DFT results

r2SCAN run on IrSbS [Pbca, #61], Mössbauer signal from 193Ir nuclei finished: δ(Ir) relative to metallic Ir = -0.64 mm/s
r2SCAN run on ScHfGe [P4/nmm, #129] finished: plasma frequency ω_p = 3.08 eV, root mean square (RMS) electron velocity on the Fermi surface = 3.69 ×10⁵ m/s, resistivity–mean free path product (ρλ) = 20.4 ×10⁻¹⁶ Ω m², lowest Drude plasma frequency = 1.72 eV, largest intraband plasma frequency = 3.57 eV, best-axis ρλ = 15.5 ×10⁻¹⁶ Ω m²
r2SCAN run on CoRu3 [P-6m2] finished: 450 nm reflectance = 71 %, 550 nm reflectance = 73 %, 633 nm reflectance = 72 %, 650 nm reflectance = 72 %
r2SCAN run on Th4PdPt3 [Pmm2, #25] finished: unscreened Drude plasma energy = 4.66 eV, lowest bare plasma energy over all polarisations = 4.15 eV, ħω of the lowest plasmon = 13.63 eV, plasmonic figure of merit −ε′/ε″ at 633 nm = 0.33, solar absorptivity of the opaque material = 41 %, daylight transmittance of a 10 nm film = 34 %
r2SCAN run on La3Rh4Bi2Sb2 [P-3m1, #164] finished: calculated band gap = 0.0 eV
r2SCAN run on KLiZnS2 [I-4m2, #119] finished: conduction-band effective mass parallel to the ab plane = 0.27 m0, m_e*[001] = 0.36 m0
r2SCAN run on Ca5Sn3 [I4/mcm] finished: density of states at the Fermi level with spin-orbit coupling = 0.86 per eV per atom
r2SCAN+rVV10 run on RbGeSbBr6 [P312, #149] finished: calculated direct band gap with SOC = 2.79 eV
r2SCAN run on La7Ge3 [P63mc, #186] finished: bulk modulus = 42 GPa
r2SCAN+rVV10 run on Cu2GeTe3 [P1, #1] finished: density of states at the Fermi level = 0.19 per eV per atom
r2SCAN run on TaZn5 [Cmmm, #65] finished: ρλ product along the least favorable axis = 20.1 ×10⁻¹⁶ Ω m²
r2SCAN+rVV10 run on Ca3Al2Sb4 [Pnnm] finished: energy separation between the two highest valence bands = 0.18 eV
r2SCAN+rVV10 run on ThOBr [R-3m, #166] finished: absolute value of the nuclear quadrupole coupling constant of oxygen = 0.541 MHz, frequency of the uppermost O NQR line = 0.162 MHz, V_zz at the Br nucleus = 1.64 ×10²¹ V/m², EFG asymmetry parameter η at the Br site = 0.00, absolute value of the nuclear quadrupole coupling constant of bromine = 12.2 MHz, frequency of the uppermost Br NQR line = 6.11 MHz
r2SCAN run on Ta4Nb4Au [I4/mmm] finished: density of states at the Fermi level with spin-orbit coupling = 0.78 per eV per atom
r2SCAN shifted to the HSE06 gap run on RbTa(AsO4)2 [C2/m, #12] finished: n(0) = 1.72, optical permittivity ε_opt = 2.96, refractive index n (λ = 589 nm) = 1.75, zero-frequency electronic birefringence Δn(0) = 0.037, birefringence (λ = 589 nm) = 0.038, V-number = 37
r2SCAN + SOC run on KScGe2O6 [C2/c, #15] finished: valence-band spin splitting = 0.00 meV, coefficient α of the SOC-induced valence-band spin splitting = 0.00 eV Å, conduction-band spin splitting = 0.00 meV, spin-splitting parameter α of the conduction band = 0.00 eV Å